DFT results

Within DFT (r2SCAN), Li2B12H12 (Fm-3) is found to have an average energy required to remove all H₂ of 1.10 eV per molecule and a relative mass loss Δm/m0 on full H₂ removal of 7.77 %.
NaLaMgH6 (P3) was studied in DFT (r2SCAN), where its average energy required to remove all H₂ equals 1.33 eV per molecule and its relative mass loss Δm/m0 on full H₂ removal equals 3.15 %.
Within r²SCAN+rVV10, GaNa₂H₅ (I4₁/amd, No. 141) is found to have an average energy required to remove all H₂ of 0.51 eV per molecule.
AlMgLiH₆ (P6₃, No. 173) was studied in DFT (r2SCAN), where its average energy required to remove all H₂ equals 0.63 eV per molecule and its relative mass loss Δm/m0 on full H₂ removal equals 9.41 %.
orthorhombic perovskite sodium magnesium hydride was studied in DFT (r2SCAN), where its average energy required to remove all H₂ equals 1.00 eV per molecule and its relative mass loss Δm/m0 on full H₂ removal equals 6.01 %.
Within DFT (r2SCAN), Mg₃Rb₂H₈ (C2/m, No. 12) is found to have an average energy required to remove all H₂ of 1.04 eV per molecule and a relative mass loss Δm/m0 on full H₂ removal of 3.20 %.
AlFeLiH₆ (R3, No. 146) was studied in DFT (r2SCAN) (remark: the crystal is unstable), where its average energy required to remove all H₂ equals -0.07 eV per molecule.
Within DFT (r2SCAN), MgCsH₃ (R3̄m, No. 166) is found to have an average energy required to remove all H₂ of 1.12 eV per molecule and a relative mass loss Δm/m0 on full H₂ removal of 1.89 %.